Calculated properties

Ta₃W₂Mo (11-20) (space group P3m1), d_slab = 4.6 Å / HSE06 / calculated band gap: 0.00 eV